Calculated properties

When the initial uptake of (tert-butyl)phosphine with no inhibitor on bare Si(100), with buckled dimers (p(2×2)) versus methylated amorphous SiO2 (a model of SiOCH), with 2.8 Si-CH3 and 1.4 OH per nm² (precursor at 10 Pa) is calculated with transition-state theory on HSE06-D3(BJ)//r²SCAN+rVV10 (no better than guessing on published processes) (remark: r2SCAN+rVV10 missed its lab check on sticking probabilities; first steps on ideal surfaces, not a film's selectivity; one patch of a glass that a learned potential made; the limits are for a further step that takes 1 s or no time; the slab may have a lower form; this approach missed its lab check on selectivity; uptake on SiOCH may be too low; uptake on bare Si may be too low), the lower limit of log10 of the uptake rate on bare Si over that on SiOCH (500 °C) is 17.9, the lower limit of log10 of the uptake rate on bare Si over that on SiOCH (600 °C) is 14.9, the upper limit of log10 of the uptake rate on bare Si over that on SiOCH (500 °C) is 20.1 and the upper limit of log10 of the uptake rate on bare Si over that on SiOCH (600 °C) is 18.4.